[DFT-PBEsol] amorphous SiO2 with 4.1 OH per nm², band of the antisymmetric C-H stretch of CH3 bonded to O (2 modes per cell) at the reacting site after the step O-H* + SiMe3(OMe) → O-SiMe2(OMe)* + CH4, 1.5 nm² cell (remark: not checked against measurements; one small patch, and a learned potential made the glass; the product may have lower forms; rough, from few k-points): IR intensity per cell summed over both in-plane directions = 8.4 km/mol
[optB86b-vdW on r2SCAN geometries] cubic RuSi (ruthenium monosilicide) (space group Pm-3m), vacancy-mediated migration of indium, substituting for Ru, as a complex with a vacant Ru site (remark: not checked against measurements; may not be converged with the cell's size): impurity–vacancy binding energy (positive if attractive) = 0.39 eV
[DFT-r2SCAN] trigonal Nb2N (diniobium nitride) (space group P-31m), vacancy-mediated migration of vanadium, substituting for Nb, as a complex with a vacant Nb site (remark: not checked against measurements): impurity–vacancy binding energy (positive if attractive) = 0.14 eV
[DFT-r2SCAN] a-InGaZnO (In:Ga:Zn = 1:4:1), Ga atom (neighbours O at 1.81, 1.85 and 1.87 Å; H at 1.63 Å; nearest metal Ga at 3.00 Å; 1.63 Å from the defect) at an O vacancy holding two H (charge +2; as one H on metal and a hydroxyl; the missing O was bonded to 3 Ga and 1 Zn; nearest metals Ga at 1.8 Å, Ga at 2.0 Å, Ga at 2.4 Å, Zn at 2.7 Å and Ga at 3.5 Å) (remark: such values missed their lab check; a learned potential made the glass): ⁷¹Ga NMR quadrupolar coupling parameter C_Q = -18.5 MHz, η (EFG) = 0.49